Computed values

crystal; space group; experiment; functional; result
cubic UNiSn; F-43m, no. 216; -; GGA-PBE; "mass density 10.53 g/cc; cohesion energy 4.92 eV per atom; N(E_F) 1.871 per eV per atom"
hexagonal ThRhAl; P-62m, no. 189; -; r²SCAN; "mass density 9.76 g/cc; formation energy with respect to competing phases -63 meV per atom; cohesion energy 5.94 eV per atom; N(E_F) 0.55 per eV per atom"
tetragonal BaGaSn2; P4/nmm, no. 129; -; r²SCAN; "mass density 5.86 g/cc; cohesion energy 3.26 eV per atom; N(E_F) 0.39 per eV per atom"
trigonal Zn2Ru(CN)6; P-31m, no. 162; -; r²SCAN; "mass density 3.18 g/cc; formation energy with respect to competing phases 204 meV per atom; cohesion energy 5.45 eV per atom"
tetragonal BaZnGe; P4/nmm, no. 129; -; r²SCAN; "mass density 5.76 g/cc; formation energy with respect to competing phases 52 meV per atom; cohesion energy 3.01 eV per atom; N(E_F) 0.12 per eV per atom"
tetragonal Be4B; P4/nmm, no. 129; density = 1.94 g/cm³ (tetragonal, theoretical density); GGA-PBE; "mass density 1.98 g/cc; formation energy with respect to competing phases -17 meV per atom; cohesion energy 4.25 eV per atom; N(E_F) 0.09 per eV per atom"
hexagonal Rh3Tl2Pb; P6/mmm, no. 191; -; GGA-PBEsol; "mass density 12.57 g/cc; N(E_F) 0.51 per eV per atom"
hexagonal ThPd2Al3; P6/mmm, no. 191; -; r²SCAN; "mass density 8.03 g/cc; formation energy with respect to competing phases -73 meV per atom; N(E_F) 0.297 per eV per atom"